Simulation summary

Formula & Space group & Case & Method & Remark & Substitution energy [eV] \\
\hline
AgEuP & P6$_3$/mmc, hexagonal & antimony atom occupying a phosphorus lattice site (Sb$_\text{P}$), 1 in every 8 substituted & hybrid DFT (HSE06) & doubtful: it includes the strain energy of another functional's geometry & 0.27 \\
Cs$_2$I$_6$Po & Fm$\bar{3}$m, cubic & tantalum atom occupying a polonium lattice site (Ta$_\text{Po}$), 1 in every 4 substituted & DFT (r2SCAN) & - & -0.85 \\
ordered Hf$_{0.5}$Ti$_{0.5}$TaGe & I4mm, tetragonal & niobium atom occupying a tantalum lattice site (Nb$_\text{Ta}$), 1 in every 10 substituted & hybrid DFT (HSE06) & - & -0.20 \\
vysotskite (PdS) & - & nickel atom occupying a palladium lattice site (Ni$_\text{Pd}$) (site 3 of 3), 1 in every 16 substituted & DFT (r2SCAN) & - & 0.24 \\
Mo$_2$Ta & I4/mmm, tetragonal & lead atom occupying a molybdenum lattice site (Pb$_\text{Mo}$), 1 in every 18 substituted & r2SCAN+rVV10 & doubtful & 2.99 \\
cubic TiS2 & Fd-3m & Ba substituting for Ti, 1 in 16 & SCAN+rVV10 & doubtful: it includes the strain energy of another functional's geometry & 2.61 \\
KAu2PSe4 & #23 & Sb dopant on a P site, site fraction 1/4 & r2SCAN+D3(BJ)-ATM & - & 0.13 \\
ordered BaMg$_{1.5}$Zn$_{0.5}$ & R$\bar{3}$m, rhombohedral & indium atom occupying a magnesium lattice site (In$_\text{Mg}$), 1 in every 12 substituted & DFT (r2SCAN) & - & -1.04 \\
Al$_2$Ir$_3$Ta & P4/mmm, tetragonal & indium atom occupying an aluminum lattice site (In$_\text{Al}$), 1 in every 8 substituted & DFT-LDA & doubtful: it includes the strain energy of another functional's geometry & 2.66 \\
Bi$_2$RuZr$_6$ & P31m, trigonal & scandium atom occupying a zirconium lattice site (Sc$_\text{Zr}$) (13-fold site), 1 in every 18 substituted & hybrid DFT (HSE06) & - & -0.32 \\
PuGa3 & P63/mmc & Pb substituting for Ga, 1 in 18 & DFT (PBEsol) & not the ground state & 0.85 \\
AlSb & - & tantalum atom occupying an aluminum lattice site (Ta$_\text{Al}$), 1 in every 27 substituted & hybrid DFT (HSE06) & - & 2.91 \\